S-covered Au(100) at a coverage of 17.8 S atoms/nm², starting from the clean surface, in-plane supercell area: 1.34 nm2 by r2SCAN+rVV10 (remark: a rebuilt layer, which a real surface needn't reach) → mean Bader charge (added S bonded to 3 Au) -0.31 e, mean S-Au bond length (added S bonded to 3 Au) 2.323 Å
rearranged bare β-Si3N4(0001) after HF adsorption to a coverage of 1.3 nm⁻², in-plane supercell area: 1.50 nm2 by r2SCAN+rVV10 → mean Bader charge (added H bonded to 1 N) 0.41 e, mean H-N bond length (added H bonded to 1 N) 1.015 Å
initially clean InP(110) after adsorption of 2.0 O atoms per nm², in-plane supercell area: 1.47 nm2 by r2SCAN+rVV10 (remark: a rebuilt layer, which a real surface needn't reach) → mean Bader charge (added O bonded to 1 In and 1 P) -1.47 e, mean O-In bond length (added O bonded to 1 In and 1 P) 2.135 Å, mean O-P bond length (added O bonded to 1 In and 1 P) 1.527 Å
oxygen-modified ML MoS2 (2.9 S/nm² replaced, each by 2 O), in-plane supercell area: 1.40 nm2 by r2SCAN+rVV10 (remark: a rebuilt layer, which a real surface needn't reach; this coverage is unstable against its neighbours, or a lower structure was missed) → mean Bader charge (added O bonded to 3 Mo, with at least one of those over 0.6 Å above it) -1.12 e, mean O-Mo bond length (added O bonded to 3 Mo, with at least one of those over 0.6 Å above it) 2.074 Å
amorphous Al2O3 with 9.9 S-for-O substitutions per nm² on its originally clean surface, in-plane supercell area: 1.11 nm2 by r2SCAN+rVV10 (remark: a rebuilt layer, which a real surface needn't reach; one patch of a glass that a learned potential made; the slab may be too thin) → mean Bader charge (added S bonded to 3 Al, with at least one of those over 0.6 Å above it) -1.58 e, mean S-Al bond length (added S bonded to 3 Al, with at least one of those over 0.6 Å above it) 2.338 Å
initially bare Si0.5Ge0.5(100)-p(2×2) with buckled dimers after adsorption of 8.2 H per nm², in-plane supercell area: 1.23 nm2 by r2SCAN+rVV10 (remark: a rebuilt layer, which a real surface needn't reach; one random arrangement of the alloy) → mean Bader charge (added H bonded to 1 Ge) -0.31 e, mean H-Ge bond length (added H bonded to 1 Ge) 1.536 Å
surface formed by adsorbing HBr on bare GaAs(110) at an areal density of 0.7 nm⁻², in-plane supercell area: 1.35 nm2 by r2SCAN+rVV10 → mean Bader charge (added H bonded to 1 As) -0.20 e, mean H-As bond length (added H bonded to 1 As) 1.509 Å